We ran PET-OMat-S (machine-learned potential) on ZrFePt2 (C2/m) and found that its largest normal-mode wavenumber at the simulation cell's Brillouin-zone center is 216.5 cm⁻¹. When Bi3InS6 (R3m) (+4.5% biaxial strain in the (0001) plane) is calculated with r2SCAN+D3(BJ), the strain energy E_s is 32.72 meV/atom and the half-trace of the in-plane stress tensor (compression negative) is 4.449 GPa.